* Ti4Co7Ge6 (Im-3m): SG4 electronic density of states near the Fermi level (within about 0.4 eV) 0.770 states/eV per atom
* ordered PtS$_{0.25}$Se$_{0.5}$Te$_{1.25}$ (P3m1), neutral vacant Se site (site 2 of 2), 36-site supercell: HSE12s electronic density of states near the Fermi level (within about 0.4 eV) 0.316 states/eV per atom
* Zr3PtRhPdAlIn2 (Pm): MS-B86bl electronic density of states near the Fermi level (within about 0.4 eV) 0.381 states/eV per atom
* Ba6IrO2 (C2/m), Ca substituting for Ba (next to 3 O), 1 in 18: MGGAC electronic density of states near the Fermi level (within about 0.4 eV) 0.663 states/eV per atom
* NiCu6Ge (Amm2): r²SCAN electronic density of states near the Fermi level (within about 0.4 eV) 0.383 states/eV per atom
* Hf3Pt2NiAl3 (P31m): r²SCAN electronic density of states near the Fermi level (within about 0.4 eV) 0.325 states/eV per atom
* TiNb$_{7}$Al$_{4}$C$_{4}$ (P3m1), Mo incorporated on the Nb sublattice (site 3 of 7), doped with 3.57% molybdenum: MVS electronic density of states near the Fermi level (within about 0.4 eV) 0.343 states/eV per atom
* Rh$_{4}$InSe$_{8}$ (I$\bar{4}$m2), Cl incorporated on the Se sublattice (4-fold site), 1 of 16 replaced: r²SCAN electronic density of states near the Fermi level (within about 0.4 eV) 0.450 states/eV per atom
* Nb$_{3}$B$_{2}$ (P4/mbm): HSE electronic density of states near the Fermi level (within about 0.4 eV) 0.238 states/eV per atom
* NbW$_{2}$S$_{3}$Se$_{3}$ (P3m1): r2SCAN+D3(BJ) electronic density of states near the Fermi level (within about 0.4 eV) 0.254 states/eV per atom
* RhCo$_{7}$ (P$\bar{6}$m2), Ir incorporated on the Co sublattice (site 1 of 3), 1 of 21 replaced: r²SCAN electronic density of states near the Fermi level (within about 0.4 eV) 0.819 states/eV per atom, spin polarization ratio near the Fermi energy -61.41 %, net spin magnetisation per cell 39.27 μB, maximum atom-resolved spin moment 1.887 μB
* NbMo3Se8 (P-6m2), P substituting for Se (site 2 of 4), 1 in 24: LDA electronic density of states near the Fermi level (within about 0.4 eV) 0.328 states/eV per atom
* TiSi (Cmcm), neutral Si vacancy, 24-atom cell: r²SCAN electronic density of states near the Fermi level (within about 0.4 eV) 0.570 states/eV per atom
* Pd$_{3}$Cu$_{2}$Au$_{3}$ (Amm2): GGA-PBEsol electronic density of states near the Fermi level (within about 0.4 eV) 0.549 states/eV per atom, Pd$_{3}$Cu$_{5}$–Pd$_{3}$Au$_{5}$ mixing energy (Cmmm endmembers as reference) -7.027 meV per atom
* TiMo$_{2}$TaSi$_{4}$ (Pmm2), vanadium incorporated on the Mo sublattice (next to 2 Mo, 6 Si and 4 Ta), 1 of 8 replaced: OFR2 electronic density of states near the Fermi level (within about 0.4 eV) 0.479 states/eV per atom
* MoSi$_{7}$C$_{8}$ (P3m1), B incorporated on the C sublattice (site 2 of 8), doped with 4.17% boron: GFN1-xTB (tight binding) electronic density of states near the Fermi level (within about 0.4 eV) 0.205 states/eV per atom
* PbCd2Sn2Te5 (Cm): r²SCAN electronic density of states near the Fermi level (within about 0.4 eV) 0.162 states/eV per atom
* Pt$_{2}$Si (diplatinum silicide) (P31m), Rh incorporated on the Pt sublattice (11-fold site), 1 of 18 replaced: SOGGA electronic density of states near the Fermi level (within about 0.4 eV) 0.273 states/eV per atom
* Fe$_{8}$Pt (I4/mmm): HSE electronic density of states near the Fermi level (within about 0.4 eV) 0.443 states/eV per atom, spin polarization ratio near the Fermi energy -47.93 %, maximum atom-resolved spin moment 3.184 μB
* ZnGeAs2 (P-4m2), In substituting for Ge, 1 in 8: N12 (remark: doubtful) electronic density of states near the Fermi level (within about 0.4 eV) 0.231 states/eV per atom
* NbSi$_{4}$C$_{5}$ (I$\bar{4}$m2), N incorporated on the C sublattice (site 2 of 3), 1 of 25 replaced: GGA-PBEsol electronic density of states near the Fermi level (within about 0.4 eV) 0.306 states/eV per atom
* Cs2AuCdO (P-1): GGA-PBEsol electronic density of states near the Fermi level (within about 0.4 eV) 0.202 states/eV per atom
* Ti$_{5}$Ru$_{4}$Pd (P4/mmm): r2SCAN+SOC electronic density of states near the Fermi level (within about 0.4 eV) 0.598 states/eV per atom
* BaCu$_{6}$As$_{2}$ (P4/mmm): r2SCAN+SOC electronic density of states near the Fermi level (within about 0.4 eV) 0.277 states/eV per atom